Computed values

1. half-Heusler MgLiSb: HSE computed band gap 1.7 eV